Formula & Symmetry & System & Theory & First inflection of the P K edge in HSE06 [eV] & First peak of the P K edge in HSE06 [eV] & Cross-section at the first peak of the P K edge in HSE06 [Mb] & Tallest peak of the P K edge in HSE06 [eV] \\
\hline
MnCr(PO$_4$)$_2$ & #11 & element: P, hole: whole & HSE06, with a whole hole & 2150.2 & 2151.1 & 0.71 & 2151.1 \\